| compound | space group | system | method | result |
|---|---|---|---|---|
| SrRhBi2 | Immm | - | r2SCAN+rVV10 | total magnetic moment per atom 0.00 Bohr magnetons per atom |
| NaNd4Se5 | I4/m | - | r2SCAN | shear elastic modulus 36 GPa; modulus of elasticity 93 GPa |
| Lu2Te5O13 | P-1 | - | HSE06 | calculated smallest direct gap 4.34 eV |
| CuGeAsTe | Pmn21 | (010) surface | r2SCAN | electron work function 4.52 eV |
| MgZr4N5 | I4/m | - | r2SCAN | shear elastic modulus 168 GPa; modulus of elasticity 409 GPa |
| NiAs-type vanadium phosphide | - | - | r2SCAN | shear elastic modulus 111 GPa; modulus of elasticity 255 GPa |
| Ni8CoRh15O32 | Cm | - | r2SCAN+U | formation energy per atom -1.02 eV per atom |
| TbCuTe2 | P3m1 | - | rev-vdW-DF2 | mean atomic volume 28.0 Å³/atom |